{"compound": "BaSr2As4", "space_group": "Fdd2", "method": "HSE06 with spin–orbit coupling", "thermopower S (undoped, a direction, 600 K) [μV K⁻¹]": -648, "thermopower S (undoped, a direction, 900 K) [μV K⁻¹]": -443, "Seebeck tensor component S_bb at 600 K without doping [μV K⁻¹]": -572, "Seebeck tensor component S_bb at 900 K without doping [μV K⁻¹]": -472, "Seebeck tensor component S_cc at 600 K without doping [μV K⁻¹]": -125, "Seebeck tensor component S_cc at 900 K without doping [μV K⁻¹]": -227}
{"compound": "BaS4O13", "space_group": "C2/c", "method": "DFT-r2SCAN", "root mean square displacement (RMSD) of O along the crystallographic a axis at 298 K [Å]": 0.153, "rms displacement u_rms of O along [010] at T = 298 K [Å]": 0.161, "root-mean-square displacement of oxygen along the c axis at 298 K [Å]": 0.169}
{"compound": "BaRuIrO6", "space_group": "P312", "method": "DFT-r2SCAN", "Ru–O nearest-neighbor distance [Å]": 1.94, "Ir–O nearest-neighbor distance [Å]": 1.96, "Ba–O nearest-neighbor distance [Å]": 2.69}
{"compound": "Ca2ScWO6", "space_group": "C2/m", "method": "r²SCAN+U", "remark": "has imaginary modes", "most negative phonon frequency [cm-1]": -108, "highest phonon frequency ω_max [cm-1]": 825}